DFT-r2SCAN gives Zr5Mo (space group Cmmm, orthorhombic) (pressurized to 16 GPa) a density of states within about 0.2 eV of the Fermi energy of 1.132 states/eV per atom.
TM predicts that platinum (space group R-3m, rhombohedral) (+2% equibiaxial strain in (0001), other strain components zero) has a density of states within about 0.2 eV of the Fermi energy of 1.971 states/eV per atom, a mean Fermi speed of 3.180 10⁵ m/s, an elastic strain energy of 23.50 meV/atom and a mean in-plane stress (negative in compression) of 11.29 GPa.
DFT-r2SCAN predicts that TiTaCo4Pt2 (space group Pmm2, orthorhombic) (remark: doubtful) has a density of states within about 0.2 eV of the Fermi energy of 0.382 states/eV per atom, a spin polarization near E_F of -85.65 %, a maximum atom-resolved spin moment of 1.408 μ_B and an orbital contribution to the magnetic moment of the most magnetic element of 0.033 μ_B.
DFT-r2SCAN gives Y4AuCd (space group P4/mmm, tetragonal) a density of states within about 0.2 eV of the Fermi energy of 1.613 states/eV per atom, a G_H of 24.54 GPa, an isotropic Young's modulus in the Voigt–Reuss–Hill (VRH) scheme of 64.15 GPa, a single-crystal elastic constant C11 of 87.38 GPa, a single-crystal elastic constant C12 of 35.56 GPa and a single-crystal elastic constant C13 of 47.01 GPa.